First-principles data

| Compound | System | Method | Remark | Result |
|---|---|---|---|---|
| amorphous In-Ga-Zn-O (In:Ga:Zn = 2:1:3) | H that isn't a hydroxyl's at an O vacancy holding one H (charge 0; with one electron trapped on metals) | r2SCAN meta-GGA | not checked against measurements; a learned potential made the glass; such forms are almost never the stable ones; most sites may ionize in a larger cell; some sites aren't minima in HSE06; some sites have a separate and much higher structure than the next lower charge's | mean value of the isotropic ¹H hyperfine parameter over 10 sites 52 MHz; ¹H isotropic hyperfine coupling a_iso (lowest of 10 sites) 2.0 MHz; maximum ¹H Fermi contact term among 10 sites 131 MHz; site-to-site variation in the isotropic ¹H hyperfine coupling (1σ, 10 sites) 43 MHz |
| amorphous indium-gallium oxide (1:2 In:Ga) | H atom (neighbours Ga at 1.58 Å (which has 3 O); nearest O at 2.69 and 2.90 Å) at an O vacancy holding one H (charge 0; as H on metal; the missing O was bonded to 1 In and 2 Ga; nearest metals Ga at 1.7 Å, In at 2.1 Å, Ga at 2.4 Å, In at 3.0 Å and Ga at 3.6 Å) | r2SCAN meta-GGA | not checked against measurements; a learned potential made the glass; it may ionize in a larger cell; this form is never the stable one in HSE06 | A_iso(¹H) 71.7 MHz; A_min(¹H) (hyperfine principal value of smallest magnitude) 67.1 MHz; ¹H hyperfine coupling tensor principal component (intermediate in magnitude) 69.2 MHz; ¹H hyperfine coupling tensor principal component (largest in magnitude) 78.7 MHz |